Simulation summary

clean beta-phase Mo2N(001) substrate after CF2 adsorption (coverage 0.69 per nm², reacted: split into CF (on Mo) and F (on Mo), 1 C-F bond opened) was studied in rev-vdW-DF2 (remark: the same calculation in r2SCAN+rVV10 missed its lab check; the surface is metastable, as it has a lower form; other products may be lower), where its reactive adsorption energy from the gas (negative if exothermic) equals -4.84 eV. SiCl4 adsorbed on the Ru(0001)(2×2)-O surface with O in hcp hollows at 1/4 ML (coverage 0.99 per nm², reacted: split into SiCl2 (on O and Ru) and 2 × Cl (on Ru), 2 Si-Cl bonds opened) was studied in rev-vdW-DF2 (remark: not checked against measurements; other products may be lower), where its reactive adsorption energy from the gas (negative if exothermic) equals -2.67 eV. ClF3 on 2×1-reconstructed Si0.5Ge0.5(100) with both atoms of each dimer capped by one H (coverage 0.82 per nm², reacted: split into Cl (on Si) and 3 × F (on Si), 3 Cl-F bonds opened) was studied in HSE06-D3//r2SCAN+rVV10 (remark: not checked against measurements; one random arrangement of the alloy; other products may be lower), where its reactive adsorption energy from the gas (negative if exothermic) equals -9.78 eV. SOCl2 on an initially clean (110) surface of NiAl (coverage 1.08 per nm², reacted: split into SO (on Al and Ni) and 2 × Cl (on Al and Ni), 2 S-Cl bonds opened) was studied in rev-vdW-DF2 (remark: the same calculation in r2SCAN+rVV10 missed its lab check; other products may be lower), where its reactive adsorption energy from the gas (negative if exothermic) equals -4.63 eV. butanal adsorbed on amorphous SiO2 with 4.1 F per nm² (coverage 0.69 per nm², reacted: its O on 1 Si, 1 of its C on 1 O, inserted into a surface bond, and in the surface 1 Si-O bond opened) was studied in RPBE-D3//r2SCAN+rVV10 (remark: not checked against measurements; one small patch, and a learned potential made the glass; the surface is metastable, as it has a lower form; other products may be lower), where its reactive adsorption energy from the gas (negative if exothermic) equals -0.84 eV. CH3CH2SH on pristine GaN(10-10) (coverage 1.01 per nm², reacted: split into C2H5S (on Ga) and H (on N), 1 S-H bond opened) was studied in RPBE-D3//r2SCAN+rVV10 (remark: not checked against measurements; other products may be lower), where its reactive adsorption energy from the gas (negative if exothermic) equals -2.61 eV. ZnMe2 adsorbed on bare α-Al2O3(0001) (coverage 0.73 per nm², reacted: split into ZnCH3 (on O) and CH3 (on Al), 1 Zn-C bond opened) was studied in r2SCAN+rVV10 (remark: not checked against measurements; other products may be lower), where its reactive adsorption energy from the gas (negative if exothermic) equals -2.13 eV. Within HSE06-D3//r2SCAN+rVV10, HfCp(NMe2)3 adsorbed on Ge(100)-(2×1), with one Cl on each dimer atom (coverage 0.78 per nm², reacted: split into HfC9H17N2Cl (with Cl from the surface, unbound) and C2H6N (on Ge), 1 Hf-N bond opened) (remark: not checked against measurements; other products may be lower) is found to have a reactive adsorption energy from the gas (negative if exothermic) of -1.49 eV. MeSO3H adsorbed on bare Co(0001) (coverage 1.19 per nm², reacted: split into CH3SO2 (on Co) and OH (on Co), 1 S-O bond opened) was studied in r2SCAN+rVV10 (remark: this method missed its lab check; other products may be lower), where its reactive adsorption energy from the gas (negative if exothermic) equals -2.61 eV. Within rev-vdW-DF2//r2SCAN+rVV10, acetic acid adsorbed on bare wurtzite ZnO(10-10) (coverage 0.75 per nm², reacted: split into C2H3O2 (on Zn) and H (on O), 1 O-H bond opened) (remark: not checked against measurements) is found to have a reactive adsorption energy from the gas (negative if exothermic) of -2.09 eV. Within rev-vdW-DF2//r2SCAN+rVV10, COS adsorbed on Si(100)-(2×1), with one OH and one H on each dimer, and every OH on the same side of the row (coverage 0.85 per nm², reacted: its O on 1 Si, its C on 1 Si, inserted into a surface bond, and in the surface 1 Si-Si bond opened) (remark: not checked against measurements; other products may be lower) is found to have a reactive adsorption energy from the gas (negative if exothermic) of -0.51 eV. EtSH adsorbed on hydroxylated hexagonal La2O3(0001), with 10.0 OH per nm² (coverage 0.83 per nm², reacted: split into C2H5S (on La) and H (on O), 1 S-H bond opened) was studied in RPBE-D3//r2SCAN+rVV10 (remark: not checked against measurements; one of several forms of this termination; the surface is metastable, as it has a lower form; other products may be lower), where its reactive adsorption energy from the gas (negative if exothermic) equals -1.01 eV. Within HSE06-D3//r2SCAN+rVV10, CF adsorbed on amorphous HfO2 with 6.7 OH per nm² (coverage 0.84 per nm², reacted: split into CO (with O from the surface, on Hf) and F (on Hf), 1 C-F bond opened) (remark: not checked against measurements; one small patch, and a learned potential made the glass; other products may be lower) is found to have a reactive adsorption energy from the gas (negative if exothermic) of -3.19 eV. SOCl2 on an initially clean (110) surface of RuAl (coverage 1.00 per nm², reacted: split into SO (on Al and Ru) and 2 × Cl (on Al and Ru), 2 S-Cl bonds opened) was studied in vdW-DF2 (remark: the same calculation in r2SCAN+rVV10 missed its lab check; other products may be lower), where its reactive adsorption energy from the gas (negative if exothermic) equals -5.12 eV. Within RPBE, N2H4 adsorbed on bare θ-TaN(0001), ending in Ta (coverage 1.12 per nm², reacted: split into 2 × NH2 (on Ta), 1 N-N bond opened) (remark: the same calculation in r2SCAN+rVV10 missed its lab check; the surface is metastable, as it has a lower form; other products may be lower) is found to have a reactive adsorption energy from the gas (negative if exothermic) of -4.51 eV. Within r2SCAN+rVV10, Rh(111) with adsorbed NbCl5 and no other surface species or termination layer (coverage 1.01 per nm², reacted: split into NbCl4 (on Rh) and Cl (on Rh), 1 Nb-Cl bond opened) (remark: this method missed its lab check; other products may be lower) is found to have a reactive adsorption energy from the gas (negative if exothermic) of -4.41 eV.